Calculated properties

Compound; Symmetry; System; Functional; Remark; Result
argutite (germanium dioxide); -; vacant O site (Va_O), spin state with total moment 0 μB for defect charge +2 and 1 μB for defect charge +1; HSE06 hybrid DFT; one charge is never the lowest (negative U); "mass-weighted structural difference ΔQ = (Σ m_i ΔR_i²)^½ between charge states +2 and +1 2.31 amu^½ Å; largest atomic displacement between the +2 and +1 charge states 0.21 angstrom"
gallium nitride (GaN); -; Cd atom occupying a Ga lattice site next to a vacant Ga site (Cd_Ga–Va_Ga), spin state with total moment 3 μB for defect charge -1 and 2 μB for defect charge -2; HSE06 hybrid DFT; "the spin is unsure; the pair isn't bound at some charges"; "mass-weighted structural difference ΔQ = (Σ m_i ΔR_i²)^½ between charge states -1 and -2 1.70 amu^½ Å; largest atomic displacement between the -1 and -2 charge states 0.12 angstrom"
monoclinic ZrO2; P21/c; Ag on Zr's site, net spin 0 μB at charge -1 and 1 μB at charge -2; DD-r2SCAN; -; "mass-weighted structural difference ΔQ = (Σ m_i ΔR_i²)^½ between charge states -1 and -2 3.08 amu^½ Å; largest atomic displacement between the -1 and -2 charge states 0.25 angstrom"
A-lanthanum oxide; -; vanadium atom occupying a La lattice site, spin state with total moment 1 μB for defect charge +1 and 2 μB for defect charge 0; r2SCAN meta-GGA; -; "mass-weighted structural difference ΔQ = (Σ m_i ΔR_i²)^½ between charge states +1 and 0 2.37 amu^½ Å; largest atomic displacement between the +1 and 0 charge states 0.14 angstrom"
rutile tin dioxide; P4₂/mnm; In atom occupying a Sn lattice site (In_Sn), spin state with total moment 2 μB for defect charge +1 and 1 μB for defect charge 0; HSE06 hybrid DFT; -; "mass-weighted structural difference ΔQ = (Σ m_i ΔR_i²)^½ between charge states +1 and 0 3.41 amu^½ Å; largest atomic displacement between the +1 and 0 charge states 0.17 angstrom"
beta-silicon nitride; -; interstitial Ta (Taᵢ), spin state with total moment 2 μB for defect charge +3 and 3 μB for defect charge +2; r2SCAN meta-GGA; -; "mass-weighted structural difference ΔQ = (Σ m_i ΔR_i²)^½ between charge states +3 and +2 0.63 amu^½ Å; largest atomic displacement between the +3 and +2 charge states 0.05 angstrom"
zinc-blende GaP; F-43m; Sn on P's site, net spin 1 μB at charge 0 and 0 μB at charge -1; DD-r2SCAN; -; "mass-weighted structural difference ΔQ = (Σ m_i ΔR_i²)^½ between charge states 0 and -1 1.87 amu^½ Å; largest atomic displacement between the 0 and -1 charge states 0.10 angstrom"
rutile titanium dioxide; -; Ir atom occupying a Ti lattice site (Ir_Ti), spin state with total moment 1 μB for defect charge 0 and 0 μB for defect charge -1; DD-r2SCAN; depends on the cell's size; "mass-weighted structural difference ΔQ = (Σ m_i ΔR_i²)^½ between charge states 0 and -1 1.59 amu^½ Å; largest atomic displacement between the 0 and -1 charge states 0.09 angstrom"
interstitial H near the Ge(001)/HfO₂ interface; -; 0.5 Å into the Ge from interface 2, the lower (001) face of Ge against HfO2, bonded to 1 O at charge +1, bonded to 1 O at charge -1; HSE06 hybrid DFT; "one site in one model; one charge is only metastable; its depth differs with its charge; this method missed its lab check; includes rebonding"; mass-weighted atomic displacement on charge capture or emission, ΔQ (+1/0) 9.7 amu^½ Å
zinc-blende GaAs; F-43m; Ir on Ga's site, net spin 2 μB at charge 0 and 3 μB at charge -1; HISS; the spin is unsure; "mass-weighted structural difference ΔQ = (Σ m_i ΔR_i²)^½ between charge states 0 and -1 2.40 amu^½ Å; largest atomic displacement between the 0 and -1 charge states 0.10 angstrom"
single arsenic vacancy near the interface of fully strained In₀.₅Ga₀.₅As on (001)-oriented InP; -; depth in In₀.₅Ga₀.₅As = 6.6 Å relative to interface 1, first-shell neighbours 2×Ga, 2×In; HSE06 hybrid DFT; "one site in one model; one charge is only metastable; the defect moves or rebonds away from this site; not converged with the cell's size; this method missed its lab check; includes rebonding"; mass-weighted atomic displacement on charge capture or emission, ΔQ (-1/-3) 12.6 amu^½ Å
monoclinic hafnium oxide; -; Si atom occupying a Hf lattice site next to a vacant O site (Si_Hf–Va_O), O site with Hf coordination number 3 and average bond distance 2.08 Å, supercell moment 0 μB for charge +2, 1 μB for charge +1; r2SCAN meta-GGA; one charge is never the lowest (negative U); "mass-weighted structural difference ΔQ = (Σ m_i ΔR_i²)^½ between charge states +2 and +1 4.82 amu^½ Å; largest atomic displacement between the +2 and +1 charge states 0.41 angstrom"